First-principles data

Q: What does r²SCAN give for monoclinic Al1 Fe4 Ge1 in No. 12?
A: The mean E_vac for a set of vacancies is 1.06 eV.

Task: estimate the r²SCAN result for tetragonal Co3 Fe13 in No. 123.
Answer: mean E_vac for a set of vacancies 1.83 eV

Q: What does r²SCAN give for W5Si3 in I4/mcm?
A: The mean E_vac for a set of vacancies is 0.73 eV.

Task: estimate the r²SCAN result for trigonal Cu2 Pt1 Sc3 in No. 164.
Answer: mean E_vac for a set of vacancies 0.96 eV

Q: What does r²SCAN give for hexagonal Ag5 Ba1 in No. 191?
A: The mean E_vac for a set of vacancies is 0.65 eV.

Q: What does r²SCAN give for hexagonal In1 La1 Ni1 in No. 189?
A: The mean E_vac for a set of vacancies is 1.39 eV.

Task: estimate the PBEsol result for tetragonal Ge1 Si2 V5 in No. 140.
Answer: mean E_vac for a set of vacancies 1.90 eV

Task: estimate the r²SCAN result for Co3Al3Si in R-3m.
Answer: mean E_vac for a set of vacancies 1.05 eV

Task: estimate the r²SCAN result for Co6Ga5Ge in Cmmm.
Answer: mean E_vac for a set of vacancies 0.34 eV

Q: What does r²SCAN give for β1-Cu3Al in Fm-3m?
A: The mean E_vac for a set of vacancies is 0.45 eV.

Task: estimate the r²SCAN result for tetragonal Al1 Co4 Mn3 in No. 139.
Answer: mean E_vac for a set of vacancies 2.01 eV

Q: What does r²SCAN give for NbVSi4 in P2?
A: The mean E_vac for a set of vacancies is 2.25 eV.

Task: estimate the r²SCAN result for orthorhombic scandium monogermanide (ScGe) in No. 62.
Answer: mean E_vac for a set of vacancies 1.77 eV

Q: What does r²SCAN give for orthorhombic Al2 Cu3 La1 in No. 65?
A: The mean E_vac for a set of vacancies is 1.48 eV.

Q: What does r²SCAN give for Ru5Si3 in Pbam?
A: The mean E_vac for a set of vacancies is 1.38 eV.

Q: What does r²SCAN give for monoclinic Al1 Ba3 Zn2 in No. 15?
A: The mean E_vac for a set of vacancies is 1.05 eV.

Task: estimate the r²SCAN result for tetragonal Al4 Cu1 Pd2 in No. 123.
Answer: mean E_vac for a set of vacancies 0.91 eV

Task: estimate the r²SCAN result for L21 Co2TiSi.
Answer: mean E_vac for a set of vacancies 1.39 eV

Q: What does r²SCAN give for tetragonal Pt2 Sb1 Sc5 in No. 140?
A: The mean E_vac for a set of vacancies is 1.45 eV.

Task: estimate the r²SCAN result for monoclinic Fe1 Rh3 Sb8 in No. 10.
Answer: mean E_vac for a set of vacancies 2.11 eV

Q: What does r²SCAN+rVV10 give for orthorhombic Ho1 In1 Sn1 in No. 63?
A: The mean E_vac for a set of vacancies is 1.55 eV.

Q: What does r²SCAN give for Sr2Cu5Al5 in Amm2?
A: The mean E_vac for a set of vacancies is 1.05 eV.

Q: What does r²SCAN give for trigonal Na3 Rh2 Sr9 in No. 164?
A: The mean E_vac for a set of vacancies is 1.17 eV.

Q: What does r²SCAN give for cubic Fe6 Ge2 U3 in No. 229?
A: The mean E_vac for a set of vacancies is 1.65 eV.